Computed values

amorphous In-Ga-O with In:Ga = 1:1, O atom (neighbours Ga at 1.84 Å (which has 4 O), In at 2.08 Å (6 O), In at 2.23 Å (7 O), In at 2.37 Å (6 O)), quenched sample no. 4, free of defects, convolved with a 1 eV broadening function, energies calibrated on the observed peak of ZnO; LAK with a full core hole on r2SCAN geometries (remark: not checked against measurements; a learned potential made the glass); oxygen K-edge photoabsorption cross section at peak 1 of 2: 0.84 Mb; absolute height of the 2nd of 2 peaks in the oxygen K-edge absorption spectrum: 0.96 Mb
In-Ga-Zn oxide (amorphous, 1:3:2 metal atomic ratio), O atom (neighbours Ga at 1.89 Å (which has 4 O), Ga at 2.08 Å (5 O), Zn at 2.09 Å (4 O), Zn at 2.12 Å (5 O)), quenched sample no. 3, free of defects, convolved with a 1 eV broadening function, energies calibrated on the observed peak of ZnO; r2SCAN with a full core hole (remark: not checked against measurements; a learned potential made the glass); oxygen K-edge photoabsorption cross section at peak 1 of 3: 1.19 Mb; absolute height of the 2nd of 3 peaks in the oxygen K-edge absorption spectrum: 1.06 Mb; O K-edge XANES peak cross-section (peak 3 of 3): 0.63 Mb
In-Ga-Zn oxide (amorphous, 1:2:1 metal atomic ratio), O atom (neighbours Ga at 1.83 Å (which has 4 O), In at 2.10 Å (6 O), In at 2.14 Å (5 O)), quenched sample no. 4, free of defects, convolved with a 1 eV broadening function, energies calibrated on the observed peak of ZnO; r2SCAN with a full core hole (remark: not checked against measurements; a learned potential made the glass); oxygen K-edge photoabsorption cross section at peak 1 of 4: 1.03 Mb; absolute height of the 2nd of 4 peaks in the oxygen K-edge absorption spectrum: 0.71 Mb; O K-edge XANES peak cross-section (peak 3 of 4): 0.43 Mb; σ_abs at the 4th of 4 O K-edge maxima: 0.40 Mb
a-InGaZnO4 (cooling rate 3 K/ps), O atom (neighbours Ga at 1.86 Å (which has 4 O), Ga at 1.88 Å (4 O), Ga at 1.88 Å (4 O)), quenched sample no. 3, free of defects, convolved with a 1 eV broadening function, energies calibrated on the observed peak of ZnO; r2SCAN with a full core hole (remark: not checked against measurements; a learned potential made the glass); oxygen K-edge photoabsorption cross section at peak 1 of 2: 1.50 Mb; absolute height of the 2nd of 2 peaks in the oxygen K-edge absorption spectrum: 1.20 Mb